First-principles data

DFT-r2SCAN run on Hf3NbV8 (#160) finished: Nb magnetic moment = -0.18 μ_B
DFT-r2SCAN run on AgTeF5 (#15) finished: electron effective mass m_n* (density of states) = 6.2 m₀, 300 K effective density of conduction-band states N_C = 3.9e+20 per cm³, energy difference between the first and second conduction bands = 1.39 eV, effective hole mass = 0.96 m₀, hole density-of-states effective mass = 1.8 m₀, effective valence band density of states (300 K) = 6.1e+19 per cm³
r²SCAN shifted to the HSE06 gap run on Sr4N2S (Cmcm) finished: refractive index at 589 nm for light polarized along a = 2.58, index of refraction for b-polarized light (589 nm) = 2.77, index of refraction along c at a wavelength of 589 nm = 3.03
DFT-r2SCAN run on Ti4InGe7 (I-4m2) finished: unscreened plasma frequency = 2.28 eV, r.m.s. Fermi speed = 3.73 ×10⁵ m/s, ρ_0 × λ = 36.5 ×10⁻¹⁶ Ω m², min. plasma freq. = 1.44 eV, largest intraband plasma frequency = 2.60 eV, ρλ product along the best axis = 28.3 ×10⁻¹⁶ Ω m²
DFT-r2SCAN run on CaScMg2 (#123) finished: spectral width of the indefinite-permittivity range = 0.00 eV, average imaginary part of the interband relative permittivity (800–2500 nm) = 27
r²SCAN shifted to the HSE06 gap run on Ba3(VO)2(PO4)4 (#2) finished: absorption threshold for vertical transitions at α = 1 μm⁻¹ = 3.28 eV, calculated offset of the absorption onset above the band gap = 0.06 eV, absorption threshold for vertical transitions at α = 10 μm⁻¹ = 3.72 eV, α_direct at λ = 589 nm = 0.00 per μm, ideal PCE at 0.5 μm absorber thickness (direct transitions only) = 2.3 %
r²SCAN+rVV10 run on C10H9CuN3O6PV (#2) finished: phosphorus 3p occupation number per atom = 1.1, occupied P 3p band centre relative to the VBM = -6.14 eV, oxygen 2p occupation number per atom = 4.9, occupied O 2p band centre relative to the VBM = -3.67 eV, nitrogen 2p occupation number per atom = 3.5, occupied N 2p band centre relative to the VBM = -5.44 eV
r²SCAN+rVV10 run on CdTe (#181) finished: dE_g/dP = 64.4 meV/GPa, calculated V(dE_g/dV) = -3.08 eV, calculated direct band gap deformation potential ∂E_g,dir/∂ln V = -4.97 eV, B = 47.8 GPa [experimental value: CdTe (cubic, F-43m): bulk modulus = 42.4 GPa (298 K); CdTe (zincblende, F-43m): pressure slope of the gap = 80 meV/GPa (direct gap)]
DFT-r2SCAN run on Ir2PdAl8 (Immm) finished: minimum Ir–Al interatomic distance = 2.59 Å, minimum Pd–Al interatomic distance = 2.67 Å
DFT-r2SCAN run on Sr2CuAl7 (P-4m2) finished: shear elastic modulus = 35.5 GPa, Young's modulus E = 89.3 GPa, Poisson's ratio σ = 0.26, density ρ = 3.33 g/cc, B = 61.1 GPa, A^U = 0.02
r²SCAN+rVV10 run on C18H24CdN10O6 (#2) finished: mean atoms-in-molecules (AIM) basin volume for Cd = 15.0 Å3, mean atoms-in-molecules (AIM) basin volume for C = 9.4 Å3, mean atoms-in-molecules (AIM) basin volume for O = 15.0 Å3, mean atoms-in-molecules (AIM) basin volume for N = 10.8 Å3, mean atoms-in-molecules (AIM) basin volume for H = 5.7 Å3
DFT-r2SCAN run on La3YbO4Se3 (#38) finished: mean atoms-in-molecules (AIM) charge on La = 2.05 e, mean atoms-in-molecules (AIM) charge on Yb = 1.99 e, mean atoms-in-molecules (AIM) charge on O = -1.37 e, mean atoms-in-molecules (AIM) charge on Se = -0.88 e